DFT results

δ′-dititanium nitride, (110) facet, terminated by half a layer of Ti2N over Ti2N | r²SCAN | tensile surface stress averaged over directions: 1.4 N/m
Cu5Sn2Te7 (C2), (001) facet, terminated by half a layer of Cu over Te | r2SCAN+rVV10 | tensile surface stress averaged over directions: 0.1 N/m